Calculated properties

Task: estimate the DD-PBE0 on HSE06 geometries result for the complex formed by vanadium on the silicon site and fluorine on the carbon site in 4H-carborundum (4H polytype, charge -1, spin 3/2, on the hexagonal site of Si and the quasi-cubic site of C, about Cs symmetry, nucleus: Si with 4 C at 1.84 to 1.91 Å, 3.17 Å from the atom with the most spin, mean of 2 alike).
Answer: local spin population from Voronoi analysis 0.012 electrons

Task: estimate the HSE06-D3(BJ)//r2SCAN+rVV10 result for the reaction Zn(hfac)* + F* + Hhfac(g) → Zn(hfac)2* + HF(g) at a top Zn atom (originally bonded to 5 F) on ZnF2 surface with (101) orientation (A = 1.32 nm² per surface cell) (remark: not checked against measurements; a state may be metastable).
Answer: energy of reaction for ligand uptake -0.09 eV

Q: What does LAK ΔSCF on r2SCAN geometries give for an O atom (of a hydroxyl; neighbours Zn at 1.96 Å (which has 4 O), In at 2.12 Å (6 O); H at 0.990 Å; 0.99 Å from the defect) at interstitial H (charge -1; as a hydroxyl; nearest metals In at 2.5 Å, Zn at 2.5 Å, In at 2.6 Å, In at 2.7 Å and In at 3.0 Å) in a-InZnO (In:Zn = 2:1) (remark: a learned potential made the glass; it may ionize in a larger cell; metals trap two of the electrons, and in HSE06 such forms are almost never as stable as charge +1; without the cell's charged background, about 0.2 eV higher per unit of positive charge)?
A: The O 1s BE shift vs. mean O BE of the defect-free film is 0.54 eV.

Q: What does RPBE-D3//r2SCAN+rVV10 give for GaEt3 adsorbed on hydroxylated monoclinic HfO2(001), with 7.6 bridging OH per nm² (coverage 0.95 per nm², intact) (remark: not checked against measurements)?
A: The binding energy to the surface (negative if bound) is -1.07 eV.

Q: What does PBEsol on HSE06 geometries give for Cd on Ga's site next to P on N's site in wurtzite GaN [P63mc] (charge 0, spin 1/2, about Cs symmetry, nucleus: Ga with 4 N at 1.92 to 1.96 Å, 5.04 Å from the atom with the most spin, mean of 2 alike) (remark: rough, as it's sensitive to the k-mesh; the isotropic part lacks core polarization)?
A: The Fermi contact term for ⁶⁹Ga is -5.75 MHz and the dipolar hyperfine coupling T(⁶⁹Ga) (A∥ = A_iso + 2T) is 2.35 MHz.

Task: estimate the r²SCAN result for the complex formed by sodium at an interstitial site and nitrogen on the oxygen site in α-quartz silicon(IV) oxide [P3221, #154] (ground-state configuration in each charge state) (remark: not checked against measurements).
Answer: P_min (q = 0), lowest principal value of the elastic dipole tensor P_ij (P > 0 for expansion) 0.7 eV, intermediate eigenvalue of the elastic dipole tensor in charge state 0 (positive for lattice expansion) 3.0 eV and P_1 in the 0 charge state (elastic dipole principal values ordered P_1 ≥ P_2 ≥ P_3, positive for dilatation of the crystal) 11.1 eV

Task: estimate the r2SCAN + harmonic transition-state theory result for an additional B atom in a-Ti35Si22N43 (without quantum tunnelling, averaged across cells) (remark: not checked against measurements; a most stable site has a host atom moved to another place, and a lower one may have been missed; an unconverged hop may be higher; for H in metallic glasses such barriers are mostly above the measured ones; a learned potential made the glass; may be off by several orders of magnitude).
Answer: diffusion coefficient at 25 °C as log₁₀(D/(m²/s)) -46.1, diffusion coefficient at 100 °C as log₁₀(D/(m²/s)) -38.1 and diffusion coefficient at 400 °C as log₁₀(D/(m²/s)) -24.1

Q: What does RPBE on r2SCAN geometries give for lithium in place of an titanium atom in amorphous Ti35Al15N50 (averaged over sites) (remark: not checked against measurements; a learned potential made the glass; only 1 site gave a value; sites were chosen for an easy hop of the host's atom)?
A: The jump barrier into an adjacent titanium vacancy is 0.13 eV.

Task: estimate the r²SCAN result for an O atom (bonded to 3 Ga; 3.73 Å from the defect) at an O vacancy holding one H (charge +1; as H on metal; the missing O was bonded to 2 Ga and 1 Zn; nearest metals Zn at 1.7 Å, Ga at 1.8 Å, Ga at 3.1 Å, Ga at 3.3 Å and Ga at 3.3 Å) in a-GaZnO (Ga:Zn = 2:1) (remark: such values missed their lab check; a learned potential made the glass).
Answer: ¹⁷O QCC (C_Q) 4.03 MHz and quadrupolar asymmetry parameter η_Q 0.17

Task: estimate the r²SCAN result for Ru [Fm-3m] (in compression along [100], other stresses relaxed).
Answer: small-strain Young's modulus 340 GPa

Q: What does HISS give for tungsten on the aluminum site in 2H-aluminium nitride (M_tot = 1 μ_B at q = +2, M_tot = 2 μ_B at q = +1) (remark: such values missed their lab check)?
A: The Franck–Condon relaxation energy in charge state +2 after a vertical transition from charge state +1 is 0.87 eV, the Huang–Rhys factor S for relaxation in charge state +2 from the geometry of charge state +1 is 16, the effective harmonic phonon energy of the q = +2 potential energy curve in the +2/+1 configuration coordinate diagram is 47 meV, the Franck–Condon relaxation energy in charge state +1 after a vertical transition from charge state +2 is 0.87 eV, the Huang–Rhys factor S for relaxation in charge state +1 from the geometry of charge state +2 is 16 and the effective harmonic phonon energy of the q = +1 potential energy curve in the +2/+1 configuration coordinate diagram is 46 meV.

Q: What does RPBE on r2SCAN geometries give for cadmium on the titanium sublattice at the γ_us configuration for (10-10) slip by 1/3[-12-10] in hexagonal titanium [P63/mmc, #194] (remark: not checked against measurements)?
A: The segregation energy at the site closest to the fault plane (negative = bound) is -0.110 eV and the segregation energy at the lowest-energy site near the fault (negative = bound) is -0.196 eV.

Task: estimate the TASK on r2SCAN geometries result for diamond (Fd-3m) with Tl on 1.56% of the C sites (2.8×10²¹ cm⁻³) (periodic array of neutral dopants, at the undoped r2SCAN lattice, no spin-orbit coupling) (remark: not checked against measurements; the valence band edge is ill-defined).
Answer: calculated band-centre energy of the second-lowest minority-spin gap-state band, referenced to the VBM 1.14 eV, calculated onset of the second-lowest minority-spin impurity band within the bandgap above E_VBM 0.96 eV, calculated top of the second-lowest minority-spin impurity band in the gap above the valence band edge 1.47 eV, filled fraction of the second-lowest in-gap impurity band (minority spin) 53 %, Tl site projection of the second-lowest impurity band in the minority-spin gap 25 % and percentage of the second-lowest-energy minority-spin dopant-induced gap band residing on atoms next to thallium 35 %

Task: estimate the r2SCAN+rVV10 result for the short-circuited MoN/wz-Al0.86Sc0.14N/MoN heterostructure (Mo-terminated electrodes, all layers (0001)-oriented) (8 cation monolayers, ordered supercell with zigzag chains of the less abundant cation, NiAs-type MoN strained to match the film in-plane, atomically abrupt single-domain model, layers indexed from the P-tail interface) (remark: not checked against measurements).
Answer: mean net Bader charge on the cations of cation layer 1 2.30 e, mean net Bader charge on the cations of cation layer 2 2.32 e, mean net Bader charge on the cations of cation layer 3 2.32 e, mean net Bader charge on the cations of cation layer 4 2.32 e, mean net Bader charge on the cations of cation layer 5 2.32 e and mean net Bader charge on the cations of cation layer 6 2.32 e

Task: estimate the HSE06-D3(BJ)//r2SCAN+rVV10 result for the reaction Ga(PMe3)2* + 3 F* → GaF3(PMe3)2(g) at the added Ga atom (originally bonded to 6 F) on GaF3(01-12) + 1 GaF3 unit (A = 2.01 nm² per surface cell) (remark: not checked against measurements; a state may be metastable).
Answer: energy required for desorption of the etch product 3.68 eV

Task: estimate the optB88-vdW//rev-vdW-DF2 result for dissociation of adsorbed H2O2 into 2 OH* on Mo(110) precovered with 2.3 EtCp nm⁻² (lateral cell area: 1.75 nm²) (remark: the same calculation in rev-vdW-DF2 missed its lab check on clean surfaces' barriers; no saddle, as the path falls straight to the products).
Answer: peak energy of the proposed pathway relative to the adsorbed products at infinite separation 5.31 eV

Q: What does r2SCAN+rVV10 give for the reaction Ge-Se + HCl → Ge-Cl + H-Se of one molecule with one Ge-Se bond in GeSe2 in the amorphous state (with the unreacted molecule near a typical 2.35 Å bond between the Ge to be attacked (4 Se neighbors) and the leaving Se (2 Ge neighbors, bond angle 107°)) (remark: a learned potential made the glass)?
A: The leaving-group distance d(Ge–Se_lg) at the attacked Ge is 2.36 Å, the Ge(attacked)–Cl(molecule) distance is 4.10 Å, the Cl(molecule)–H(transferred) distance is 1.32 Å and the internuclear distance r from the migrating H to the leaving-group Se is 5.38 Å.

Q: What does r2SCAN-D4/SMD//B3LYP-D4 give for the aqueous cleavage of the Si-O bond of Si(OH)3-OGe(OH)3 (a cluster model of SiGe's oxide) by H2F3⁻ (3 further explicit waters, etchant at 1 mol/L, associative path) (remark: this method missed its lab check; the change with temperature is unreliable)?
A: The decadic logarithm of the Eyring–Polanyi rate per bond in s⁻¹ at 80 °C with etchant at 1 mol dm⁻³ is 6.6.

Task: estimate the DD-PBE0 on HSE06 geometries result for lead on the zirconium site in baddeleyite (zirconium oxide) (charge -1, spin 1/2, about C1 symmetry, nucleus: O with 3 Zr at 2.13 to 2.21 Å and 1 Pb at 2.31 Å, 2.31 Å from the atom with the most spin) (remark: this charge is never the stable one).
Answer: a_iso(¹⁷O) -69.5 MHz, uniaxial hyperfine constant b of the oxygen-17 nucleus (A∥ = a + 2b) -16.6 MHz, ¹⁷O quadrupole coupling constant -1.26 MHz and local spin population from Voronoi analysis 0.107 electrons

Q: What does ωB97X-D3(BJ) give for the gas-phase elimination of Hacac (enol acetylacetone) from Ir(acac)(cod) + HCOOH, forming Ir(HCOO)(cod) (Hacac: acetylacetone (enol), acac: acetylacetonate, cod: 1,5-cyclooctadiene)?
A: The length of the reacting Ir–O bond in the first reactant is 2.06 Å, the Ir–O Mayer bond order in the first reactant (reacting bond) is 0.87, the q(Ir) (Hirshfeld, reactant 1) is 0.20 e, the d(H–O) of the reacting bond in the second reactant is 0.97 Å and the MBO(H–O) for the reacting bond in the second reactant is 0.95.

Task: estimate the rev-vdW-DF2 result for the reaction Ni(CH3CH(CH2)NC(CH3)NCH(CH3)CH3)(iPr-amd)* → Ni(iPr-amd)* + CH3CH(CH2)NC(CH3)NCH(CH3)CH3* on Ni/Si-terminated NiSi(010) (axes b < a < c) (iPr-amd: N,N'-diisopropylacetamidinate) (remark: this method missed its lab check; the surface itself rearranges; no saddle, as the path falls straight to the products).
Answer: ΔE_max of the proposed path vs. adsorbed reactant 0.05 eV

Task: estimate the r²SCAN result for molybdenum on the indium site in wurtzite indium mononitride (defect charge of +3).
Answer: minimum principal value of the onsite force-constant tensor Φ_ii of the molybdenum atom 37.0 eV/Å², on-site force constant of Mo along the intermediate principal axis 37.9 eV/Å² and on-site force constant of Mo along the stiffest direction 37.9 eV/Å²

Task: estimate the r²SCAN result for N on O's site near the interface of amorphous HfO2 on amorphous In3GaZn2O8 (0.5 Å into the amorphous In3GaZn2O8 from interface 1, at a site bonded to 1 Ga + 1 Hf + 1 Zn, Fermi level at the VBM of amorphous In3GaZn2O8, against N2 molecules and O2 molecules) (remark: one site in one model; includes a wider rearrangement of the stack; not checked against measurements).
Answer: E_f (q = -1) 5.85 eV

Task: estimate the r2SCAN+rVV10 result for the reaction Te-O + H2O → Te-OH + H-O of one molecule with one Te-O bond in TeO2 in the amorphous state (local geometry of one site selected for a low transition state: Te–O 2.11 Å, Te–O–Te 125°, 4 O nearest neighbours at the attacked Te, 2 Te at the leaving O) (remark: this method missed its lab check on reaction energies; a learned potential made the glass; other bonds change too).
Answer: ΔG of reaction at 25 °C, 1 bar per gas 0.51 eV, ΔG of reaction at 400 °C, 1 bar per gas 1.12 eV and ΔG of reaction at 900 °C, 1 bar per gas 1.89 eV

Task: estimate the r²SCAN result for an H at an O vacancy site in amorphous In Hf oxide with In and Hf in the atomic ratio 5:1 (E_F at the CBM, chemical potentials referenced to ½O2 and ½H2) (remark: a learned potential made the glass; not checked against measurements).
Answer: site-to-site standard deviation of the formation energy in charge state +1 0.38 eV

Task: estimate the DD-PBE0 on HSE06 geometries result for the complex formed by oxygen at an interstitial site and substitutional nitrogen in diamond-cubic germanium (at the measured lattice, charge 0, spin 1/2, about C1 symmetry, nucleus: Ge with 4 Ge at 2.44 to 2.45 Å, 2.45 Å from the atom with the most spin) (remark: rough, as it's sensitive to the k-mesh; the isotropic part lacks core polarization).
Answer: isotropic hyperfine coupling A_iso of the ⁷³Ge nucleus -1.64 MHz and anisotropic ⁷³Ge hyperfine coupling constant b (A∥ = a + 2b) -1.97 MHz

Task: estimate the HSE06 ΔSCF on r2SCAN+rVV10 geometries result for a C atom (in C5H5Mg; bonded to H, 2 C and Mg; one of 5 alike) of the adsorbed product of the step O-H* + MgCp2 → O-Mg(C5H5)* + CpH on hydroxylated β-Ga2O3(010), with 5.8 terminal OH and 5.8 bridging OH per nm² (coverage 0.73 per nm²) (remark: not checked against measurements; the product may have lower forms).
Answer: C 1s core-level shift with respect to C bound to H, 2 C and Mg in gas-phase magnesocene -1.12 eV

Q: What does HSE give for platinum at an interstitial site in α-aluminium oxide [R-3c, #167] (charge +1, spin 1/2, about C1 symmetry, nucleus: Pt with 5 O at 2.02 to 2.31 Å and 1 Al at 2.19 Å, part of the defect and with the most spin) (remark: transition-metal guests' couplings missed their lab check; the orbital term is left out, and may be large)?
A: The axial component (A_∥ − A_iso)/2 of the ¹⁹⁵Pt hyperfine tensor is -302 MHz.

Task: estimate the r2SCAN with a full core hole result for an O atom (neighbours In at 2.07 Å (which has 6 O), In at 2.13 Å (6 O), In at 2.15 Å (6 O)) in amorphous InGaZnO_x (In/Ga/Zn molar ratio 3/1/2) (sample 5, generated by quenching, no defect introduced, smeared by 1 eV, energy axis anchored to the peak position measured for ZnO) (remark: not checked against measurements; a learned potential made the glass).
Answer: cross section at the 1st of 2 maxima in the O K-edge NEXAFS spectrum 0.98 Mb and oxygen K-edge photoabsorption cross section at peak 2 of 2 0.73 Mb

Q: What does r²SCAN give for an O atom (neighbours Zn at 1.90 Å (which has 3 O), Zn at 1.99 Å (4 O), Zn at 2.03 Å (5 O), In at 2.40 Å (5 O); 2.14 Å from the defect) at an O vacancy with one H 3.8 Å away (charge 0; as H on metal; the missing O was bonded to 2 In and 1 Zn; the metals nearest to the vacant site are Zn at 1.6 Å, Ga at 1.8 Å, Zn at 2.2 Å, Zn at 3.1 Å and In at 3.1 Å) in amorphous In-Ga-Zn oxide (In:Ga:Zn = 2:1:2) (remark: not checked against measurements; a learned potential made the glass; this form is never the stable one in HSE06)?
A: The ¹⁷O Fermi contact term is -30.5 MHz, the principal ¹⁷O HFCC (smallest in magnitude) is -19.2 MHz, the ¹⁷O hyperfine coupling A_yy (intermediate-magnitude principal value) is -19.3 MHz and the principal ¹⁷O HFCC (largest in magnitude) is -53.1 MHz.

Task: estimate the ωB97M-V with measured sublimation enthalpies and rev-vdW-DF2's formation energy of the solid result for the reaction MoOCl4(g) + Si3H8(g) → MoSi2(s) + SiCl4(g) + 3 H2(g) + H2O(g) (remark: this method missed its lab check).
Answer: reaction enthalpy ΔH at T = 298 K -6.52 eV

Q: What does RPBE//r2SCAN+rVV10 give for the removal of one surface atom as CCl(g) on Cl-adsorbed diamond(100) (θ = 4.0 Cl/nm², clean starting surface: 2×1, symmetric dimers) (A = 1.01 nm² per surface cell) (remark: not checked against measurements; an upper bound; its electronic state is in doubt; r2SCAN+rVV10's magnetism here may be an artefact)?
A: The energy required for removal at the least strongly held site found, any ligands being taken from the surface is 7.52 eV.